{"formula": "NiAl(110) surface carrying 17.3 adsorbed sulfur atoms per nm², with no adsorbates beforehand", "case": "0.92 nm² supercell", "xc": "r²SCAN+rVV10", "remark": "a rebuilt layer, which a real surface needn't reach; from a provisional projection; r2SCAN+rVV10's magnetism here may be an artefact", "mean Al–Ni back-bond ICOHP on the unmodified surface (bonds that stay intact, surface Al later lifted and bonded to 4 added S) [eV]": -1.63, "ICOHP on the modified surface averaged over the intact backbonds to Ni neighbors of a raised surface Al bearing 4 added S [eV]": -0.95}
{"formula": "Ni(111) slab, initially bare, with S surface coverage of 1.6 atoms per square nanometre", "case": "0.62 nm² supercell", "xc": "r²SCAN+rVV10", "remark": "from a provisional projection; its electronic state is in doubt", "mean ICOHP of the intact Ni–Ni back bonds before modification, for surface Ni bonded to 1 S of the added atoms [eV]": -1.09, "post-modification mean ICOHP of surviving Ni-Ni back bonds at surface Ni bonded to 1 added S [eV]": -0.97}